r²SCAN+rVV10 with HSE06 band edges predicts that substitutional La on the Sr site in antiperovskite Sr3SnO (space group Pm-3m) (Δμ at the growth limit of lowest defect ΔHf) has a formation energy at the VBM for charge state +1 of -0.05 eV and a formation energy at the VBM for charge state 0 of 0.11 eV.

r²SCAN+rVV10 predicts that the (201) surface of Zr2SeS3 (space group C2/m) (ending in S over S, Zr, S and Zr, from the bulk band edges) has an EA of 5.68 eV.

HSE gives the BaSeF6(01-12) surface (space group R-3m) (F termination above 2 F, from the bulk band edges) a VBM depth below vacuum of 8.02 eV.

r²SCAN predicts that the (100) surface of BaMg2F6 (space group P4/mmm) (ending in half a plane of BaF2 over Mg2F4, from the bulk band edges) has an EA of -0.23 eV.